Calculated properties

crystal	system	theory	remark	molecular ΔE$_{ads}$ (negative for binding) [eV]
W(110) (clean surface)	methoxo(methyl)bis(methylcyclopentadienyl)hafnium adsorbed on a full inhibitor layer of butanal (bound by butanal → C4H7O* + ½ H2; 4.0 per nm²), 1.48 nm² cell	rev-vdW-DF2//r2SCAN+rVV10	not checked against measurements	-0.62
non-crystalline SiO$_2$ with 4.1 surface OH groups per square nanometer	tetrakis(tert-butoxo)hafnium adsorbed on a full inhibitor layer of acetic acid (bound by AcOH + OH* → C2H3O2* + H2O; 3.4 per nm²), 1.45 nm² cell	optB88-vdW//r2SCAN+rVV10	not checked against measurements; one patch of a glass that a learned potential made; the slab has a lower form	-1.58